We ran r2SCAN on trimagnesium diphosphide(111) surface [Pn3̄m] (7.0 Å thick film) and found that its mean NN distance is 2.505 Å, its film thickness (nucleus to nucleus) is 4.615 Å and its minimum atomic pair distance r_min is 2.447 Å.
We ran PBE+D3(BJ) on an ultrathin sheet of ordered In₀.₅Ga₀.₅S₀.₅Se₀.₅ [R3m] (4-layer) and found that its mean NN distance is 2.512 Å, its vertical distance between the top and bottom atoms is 29.20 Å and its mean interlayer d-spacing is 8.053 Å.
We ran PBE on Ni₃Sn₄(110) surface [C2/m] (3.9 Å thick film) and found that its mean NN distance is 2.540 Å, its film thickness (nucleus to nucleus) is 2.764 Å and its minimum atomic pair distance r_min is 2.473 Å.
When TaMo(100) surface [Cmmm] (9.7 Å thick film) is calculated with PBE, the mean NN distance is 2.695 Å, the film thickness (nucleus to nucleus) is 7.934 Å and the minimum atomic pair distance r_min is 2.636 Å.
When ordered Sc₀.₇₅Al₀.₂₅N(100) surface [I4/mmm] (8.8 Å thick film) is calculated with PBEsol, the mean NN distance is 2.099 Å, the film thickness (nucleus to nucleus) is 6.612 Å and the minimum atomic pair distance r_min is 2.022 Å.
We ran PBEsol on the (100) surface of WMoSi4 [Cmmm] (9.1 Å film) and found that its mean NN distance is 2.531 Å, its film thickness (nucleus to nucleus) is 6.823 Å and its minimum atomic pair distance r_min is 2.501 Å.
We ran LDA on BaSnS₂(010) surface [P2₁/c] (5.9 Å thick film) and found that its mean NN distance is 2.650 Å, its film thickness (nucleus to nucleus) is 3.061 Å and its minimum atomic pair distance r_min is 2.515 Å.
When potassium fluoride(001) surface [Fm3̄m] (10.6 Å thick film) is calculated with PBEsol, the mean NN distance is 2.621 Å, the film thickness (nucleus to nucleus) is 7.933 Å and the minimum atomic pair distance r_min is 2.617 Å.
We ran PBEsol on the (10-11) surface of PbSb2O6-type SrSb2O6 [P-31m] (14.0 Å film) and found that its mean NN distance is 2.041 Å, its film thickness (nucleus to nucleus) is 12.69 Å and its minimum atomic pair distance r_min is 1.871 Å.
We ran PBE on MnFePtCo(110) surface [P4mm] (4.1 Å thick film) and found that its mean NN distance is 2.448 Å, its film thickness (nucleus to nucleus) is 2.162 Å and its minimum atomic pair distance r_min is 2.324 Å.
We ran PBE on Sc₅AlN₆(100) surface [C2/m] (6.7 Å thick film) and found that its mean NN distance is 2.145 Å, its film thickness (nucleus to nucleus) is 4.356 Å and its minimum atomic pair distance r_min is 2.107 Å.
When an ultrathin sheet of antimony(III) selenide [Pnma] (2-layer) is calculated with PBE+D3(BJ), the mean NN distance is 2.675 Å, the vertical distance between the top and bottom atoms is 11.22 Å and the mean interlayer d-spacing is 5.962 Å.
We ran PBE on the (010) surface of Li2CrO3 [Cc] (4.2 Å film) and found that its mean NN distance is 1.782 Å, its film thickness (nucleus to nucleus) is 4.034 Å and its minimum atomic pair distance r_min is 1.688 Å.
When an ultrathin sheet of ordered In₀.₅Ga₀.₅Se [Cm] (2-layer) is calculated with PBE+D3(BJ), the mean NN distance is 2.537 Å, the vertical distance between the top and bottom atoms is 13.48 Å and the mean interlayer d-spacing is 8.181 Å.
We ran PBEsol on ordered Sc₀.₈Ga₀.₂N(110) surface [C2/m] (5.9 Å thick film) and found that its mean NN distance is 1.995 Å, its film thickness (nucleus to nucleus) is 5.055 Å and its minimum atomic pair distance r_min is 1.883 Å.
We ran PBEsol on the (100) surface of Hf2Zr3N5 [C2/m] (18.5 Å film) and found that its mean NN distance is 2.187 Å, its film thickness (nucleus to nucleus) is 17.17 Å and its minimum atomic pair distance r_min is 2.023 Å.
We ran PBEsol on La₂Co₂O₃Se₂(100) surface [I4/mmm] (6.0 Å thick film) (remark: not the ground state) and found that its mean NN distance is 2.187 Å, its film thickness (nucleus to nucleus) is 4.023 Å and its minimum atomic pair distance r_min is 1.829 Å.
When the (001) surface of Pt2Mo-type VNi2 [Immm] (7.5 Å film) is calculated with PBEsol, the mean NN distance is 2.458 Å, the film thickness (nucleus to nucleus) is 6.155 Å and the minimum atomic pair distance r_min is 2.447 Å.
When aluminium antimonide(110) surface [F4̄3m] (4.4 Å thick film) is calculated with PBEsol, the mean NN distance is 2.613 Å, the film thickness (nucleus to nucleus) is 2.736 Å and the minimum atomic pair distance r_min is 2.613 Å.
When an ultrathin sheet of BiSbSe₂Te [R3m] (2-layer) is calculated with PBE+D3(BJ), the mean NN distance is 2.903 Å, the vertical distance between the top and bottom atoms is 16.86 Å and the mean interlayer d-spacing is 9.636 Å.
When ordered Ba₀.₅Sr₀.₅(010) surface [Cmmm] (6.7 Å thick film) is calculated with PBEsol, the mean NN distance is 4.004 Å, the film thickness (nucleus to nucleus) is 3.324 Å and the minimum atomic pair distance r_min is 3.910 Å.
When the (010) surface of Si4CGe3 [Cm] (5.5 Å film) is calculated with LDA, the mean NN distance is 2.131 Å, the film thickness (nucleus to nucleus) is 4.732 Å and the minimum atomic pair distance r_min is 1.780 Å.
We ran PBEsol on layered perovskite KLaTiO₄(100) surface (9.5 Å thick film) and found that its mean NN distance is 2.100 Å, its film thickness (nucleus to nucleus) is 7.989 Å and its minimum atomic pair distance r_min is 1.720 Å.
We ran PBEsol on the (010) surface of YAlGe [Cmcm] (15.5 Å film) and found that its mean NN distance is 2.795 Å, its film thickness (nucleus to nucleus) is 13.80 Å and its minimum atomic pair distance r_min is 2.717 Å.